According to r2SCAN on r2SCAN+rVV10 geometries, an N atom (in a molecule with no bond to the surface; bonded to 3 C; accepting an H bond from O; one of 2 alike) of intact adsorbed tetramethylethylenediamine on hydroxylated α-cristobalite SiO2(101) (single silanols, 4.9 OH/nm²) (coverage 0.61 × 10¹⁴ cm⁻²) has a ground-state q_Bader(N) of -1.14 e, a Bader charge on N in the core-hole state, including the charge of the hole of -1.14 e, a ΔN_Bader of the adsorbate (core-hole state minus ground state, overestimates charge transfer) of 0.10 and a difference between the highest and lowest initial-state N 1s shifts of like atoms of 0.07 eV.
According to optB88-vdW//rev-vdW-DF2, cleavage of SiH3Cl* into SiH3* and Cl* on NiSi(111) with Ni/Si termination and 1.9 preadsorbed Cp per nm² (surface cell area 1.54 nm²) (remark: the same calculation in rev-vdW-DF2 missed its lab check on clean surfaces' barriers; the clean surface was searched harder than the layer; it binds differently on the clean surface; the clean surface's cell may differ in width) has a transition-state energy relative to that on the clean surface, both referenced to the gas phase of -0.42 eV.